Cs2AuCuTe2 in C2/m
functional: r2SCAN
E_f: -0.78 eV atom⁻¹

Cs2NiRhS4 in P2/m, SL with (m, n) = (3, 3)
functional: r2SCAN
E_f: -0.76 eV atom⁻¹

LaScPd2InGa in P2/c, SL with (m, n) = (2, 2)
functional: PBEsol
E_f: -0.79 eV atom⁻¹

Sc4InGaS2 in P-3m1, SL with (m, n) = (2, 2)
functional: PBEsol
E_f: -1.28 eV atom⁻¹

V5Cr in Cmmm
functional: optB86b-vdW
remark: doubtful: it includes the strain energy of another functional's geometry
E_f: -0.03 eV atom⁻¹

TiIrRh in P2/m, SL with (m, n) = (1, 1)
functional: MS1
remark: doubtful: it includes the strain energy of another functional's geometry
E_f: -0.78 eV atom⁻¹

Cr6SnGe in P-6m2, SL with (m, n) = (1, 1)
functional: HSE06
E_f: 0.93 eV atom⁻¹

MgCdC3 in P2/m, 1 + 1 superlattice
functional: LDA
E_f: 0.69 eV atom⁻¹

fluorite-type SnO2 in Fm-3m
functional: r2SCAN
E_f: -1.59 eV atom⁻¹
experiment: SnO2 (cassiterite, P42/mnm): formation enthalpy -581 kJ/mol (298 K)

IrPtSi2 in Pmc2_1, SL with (m, n) = (1, 1)
functional: MACE-MPA-0 (machine-learned potential)
E_f: -0.72 eV atom⁻¹

Sr2AlInBi4 in Pmma, SL with (m, n) = (2, 2)
functional: PBEsol
E_f: -0.41 eV atom⁻¹

Pt2Mo-type MoNi2 in Immm
functional: optB86b-vdW
E_f: -0.10 eV atom⁻¹

Sr2Ni2Cu2SiGe in P3m1, SL with (m, n) = (2, 2)
functional: PET-OMat-S (machine-learned potential)
E_f: -0.36 eV atom⁻¹

Ca2Mg4Se3S3 in P2/c, SL with (m, n) = (2, 2)
functional: PET-OMat-S+D3(BJ) (machine-learned potential)
E_f: -1.68 eV atom⁻¹

Zn2SnGeAs4 in I-4, SL with (m, n) = (1, 1)
functional: SCAN
remark: doubtful: it includes the strain energy of another functional's geometry
E_f: -0.19 eV atom⁻¹

Ta2Zn3Pt3 in Pmc2_1, SL with (m, n) = (2, 2)
functional: MACE-MPA-0 (machine-learned potential)
E_f: -0.30 eV atom⁻¹